We ran r²SCAN+rVV10 on m-ZrO2 (P21/c) (+1% biaxial strain relative to the polar phase's (001) plane, lowest-energy orientation for this phase) and found that its mean Born dynamical charge of Zr is 5.30 e and its mean Born dynamical charge of O is -2.65 e.
When tetragonal (P42/nmc) HfO2 with Zr on 50% of the cation sites, the dopants occupying adjacent cation planes in turn, normal to the c axis of the polar phase (relaxed lattice, Hf16Zr16O64 simulation cell) is calculated with r²SCAN+rVV10, the mean Born dynamical charge of Zr is 5.39 e, the mean Born dynamical charge of Hf is 5.34 e and the mean Born dynamical charge of O is -2.68 e.
When polar orthorhombic (Pca21) ZrO2 with uncompensated vacancies on 3.12% of the O sites ((001) film at +2% biaxial strain, Zr32O62 cell) is calculated with r²SCAN+rVV10, the mean Born dynamical charge of Zr is 5.28 e and the mean Born dynamical charge of O is -2.73 e.
We ran r²SCAN+rVV10 on polar Pca2₁ ZrO2 with anion-site N at 3.12% and charge-compensating O vacancies at 1.56% of the O sites ((111) film under +2% biaxial epitaxial strain, Zr32O61N2 cell) and found that its mean Born dynamical charge of Zr is 5.33 e, its mean Born dynamical charge of O is -2.69 e and its mean Born dynamical charge of N is -3.16 e.